First-principles data

DFT (r2SCAN) run on LuRhIn5 in P4/mmm, tetragonal finished: DOS at the Fermi level = 0.31 per eV per atom
DFT (r2SCAN) run on YPd5Ga2 in I4/mmm, tetragonal finished: DOS at the Fermi level = 0.24 per eV per atom
DFT (r2SCAN) run on Mg2TaNb3N6 in C2/m, monoclinic finished: DOS at the Fermi level = 0.093 per eV per atom
DFT (r2SCAN) run on Ni4RhAl5 in P4/mmm finished: DOS at the Fermi level = 0.37 per eV per atom
DFT (r2SCAN) run on TaP4 in C2/c, monoclinic finished: DOS at the Fermi level = 0.34 per eV per atom
DFT (r2SCAN) run on YbCu2 in P63/mmc, hexagonal finished: DOS at the Fermi level = 0.63 per eV per atom
r2SCAN+rVV10 run on La4RhPtBr2 in P2/m, monoclinic finished: DOS at the Fermi level = 0.63 per eV per atom
DFT (r2SCAN) run on Ba6RhPd in P-31c, trigonal finished: DOS at the Fermi level = 0.66 per eV per atom